Simulation summary

| formula | symmetry | system | method | remark | maximum zone-center phonon frequency (no LO-TO splitting) [cm-1] |
|---|---|---|---|---|---|
| K<sub>3</sub>Ta<sub>2</sub>BiO<sub>9</sub> | P-3m1 | +2.25% biaxial strain in the (0001) plane, other dimensions held | r2SCAN meta-GGA | without LO-TO splitting | 820 |
| RbKCdO<sub>2</sub> | I4mm | - | DFT-LDA | without LO-TO splitting | 650 |
| Zn<sub>3</sub>Al | R-3m | - | DFT (PBEsol) | without LO-TO splitting | 274 |
| Pt<sub>2</sub>AgGa<sub>2</sub> | P-3m1 | - | r2SCAN meta-GGA | without LO-TO splitting | 204 |
| ordered CaSn<sub>0.5</sub>Ge<sub>0.5</sub>Se<sub>2</sub> | P2/m | -1.5% biaxial strain in the (001) plane | HSE06 hybrid DFT | without LO-TO splitting | 225 |
| Ba3Y | Cmmm | - | PET-OMat-S (machine-learned potential) | without LO-TO splitting | 101 |
| Na<sub>2</sub>Rh | Fm-3m | at 2 GPa | DFT (PBEsol) | doubtful; without LO-TO splitting | 188 |
| Co<sub>2</sub>ZnSn | Fm-3m | +0.8% biaxial strain in the (110) plane | r2SCAN meta-GGA | without LO-TO splitting | 230 |